DFT results

compound  space group  system  functional  result
FeIr$_{5}$  Cmmm  neutral Ir monovacancy (V$_{\mathrm{Ir}}$) (site 1 of 3), 48 atoms per supercell  r2SCAN  average outward relaxation of the first-neighbor shell around the defect -0.026 angstrom; displacement d$_{max}$ of the most displaced host atom 0.065 angstrom
MgHg$_{2}$Zn$_{2}$Te$_{5}$(100) surface  I$\bar{4}$m2  film 8.9 angstroms in thickness  HSEsol  calculated electronic band gap 1.71 eV
Ti$_{2}$Pt$_{2}$NiCuAl$_{2}$  P$\bar{4}$m2  -  N12  mean density of states in a window of roughly ±0.4 eV centred on E$_{F}$ 0.610 states/eV per atom
Pb$_{7}$S$_{6}$Se  R$\bar{3}$  neutral S-on-Pb antisite (S$_{\mathrm{Pb}}$) (next to 5 S and 1 Se), 28 atoms per supercell  PBEsol  calculated largest energy gap near the Fermi level 0.202 eV; calculated HOMO-LUMO gap 0.202 eV